Calculated properties

ordered Cd0.5Hg0.5Se [P4/mmm, tetragonal]
functional: hybrid DFT (HSE06)
remark: without LO-TO splitting
top optical phonon: 152 cm-1

YWN3 [R3c]
functional: hybrid DFT (HSE06)
theoretical smallest direct gap: 2.603 eV

Pb2Sn2SeS2Te [Cm, monoclinic]
functional: vdW-DF2
volume: 32.7 Å³/atom

Cu3Au-type Mn3Ge, -1.2% [001] uniaxial strain
functional: hybrid DFT (HSE06)
remark: doubtful
energy relative to the unstrained cell: 0.559 meV/atom
uniaxial stress, positive in tension: -0.968 GPa

Nb2W5 [R-3m, rhombohedral]
functional: vdW-DF3-opt2
density of states within about 0.2 eV of the Fermi level: 0.406 states/eV per atom

NaBiF4 [I41/amd]
functional: hybrid DFT (HSE06)
volume: 14.4 Å³/atom

In2GaAlSb4 [Cm]
functional: PET-OMAD-S (machine-learned potential)
remark: without LO-TO splitting
top optical phonon: 299 cm-1

SrCaCuGa [R3m]
functional: DFT (r2SCAN)
energy of formation: -0.29 eV/atom